DFT results

B3GaAs4 [P3m1, trigonal] / DFT (LDA) / average volume per atom: 15.3 Å3/atom